formula, system, theory, remark, result
diamond cubic Si, "Sb–C complex (Sb(Si)–C(i)), charge 0, Cs symmetry, local vibrational mode: the highest of 3", PBEsol at r²SCAN's lattice, -, harmonic wavenumber for a supercell of 64 lattice sites with single-k-point sampling 1023 cm-1
α-Al2O3, "C–Cl complex (C(Al)–Cl(O)), charge +2, C1 symmetry, local vibrational mode: the 3rd highest of 3, mostly of atoms other than the defect's C", r²SCAN, "its lab check passed, but had no case like this", harmonic vibrational wavenumber 1074 cm-1